First-principles data

According to DFT-PBEsol, the band of the antisymmetric C-H stretch of CH3 bonded to Si (4 modes per cell) at the reacting site before the step O-H* + O-SiMe2(NMe2)* → (O)2SiMe2* + HNMe2 (earlier: SiMe2(NMe2)2 binds at O-H and loses NMe2 as HNMe2) on amorphous SiO2 surface model (OH coverage = 4.1 nm⁻²) (1.5 nm² cell) (remark: not checked against measurements; one small patch, and a learned potential made the glass; rough, from few k-points) has an infrared band strength per cell, summed over the two in-plane axes of 5.0 km/mol.